Simulation summary

SrAuBi in P63/mmc, #194, +1% biaxial strain in the (10-10) plane, other dimensions held by SevenNet-l3i5 (machine-learned potential) (remark: without LO-TO splitting) -> maximum zone-center phonon frequency (no LO-TO splitting) 87 1/cm
TiWS3Se in P3m1, #156 by r²SCAN+rVV10 (remark: doubtful) -> average DOS within approximately ±0.2 eV of the Fermi level 0.118 states/eV per atom